First-principles data

Formula, Symmetry, System, Theory, Volume [Å³/atom]
MnTeS2, R-3m, +1% biaxial strain in the (0001) plane, CHGNet 0.3.0 (machine-learned potential), 19.6